| Crystal | Symmetry | expt. | Theory | Result |
|---|---|---|---|---|
| orthorhombic CaHfO3 | Pnma | linear thermal expansion coefficient = 7.28 10⁻⁶/K (298 to 1273 K) | a learned potential, quasi-harmonic to first order, on a structure that the potential relaxed and DFT didn't | thermal expansion along c at 300 K by a learned potential 10.9 10⁻⁶/K |
| BaCu2GeS4 | P3_121 | - | r²SCAN | lattice thermal conductivity along a at 300 K by the Boltzmann equation in r2SCAN 1.86 W/(m K); lattice thermal conductivity along b at 300 K by the Boltzmann equation in r2SCAN 1.86 W/(m K); lattice thermal conductivity along c at 300 K by the Boltzmann equation in r2SCAN 1.73 W/(m K); free path beyond which half of the heat is carried at 300 K by the Boltzmann equation in r2SCAN 58.5 nm; mean lattice thermal conductivity with one isotope of each element at 300 K by the Boltzmann equation in r2SCAN 1.82 W/(m K); share of the heat-carrying phonons' scattering that is by four-phonon collisions at 300 K by the Boltzmann equation in r2SCAN 7.7 % |
| YSi3 | I4/mmm | - | r2SCAN+rVV10 | ratio of the second-greatest to the greatest of the three principal plasma energies 1; share of sunlight that a flat surface absorbs 34 %; transmittance of daylight through a film 10 nm thick 14 %; plasmonic quality −ε1/ε2 at 633 nm 0.10; reflectance at 633 nm 63 %; contrast of the reflectance between polarisations at 633 nm 8 points |
| CaSc2O4 | Pnma | - | r²SCAN | shear modulus 92 GPa; Young's modulus 231 GPa |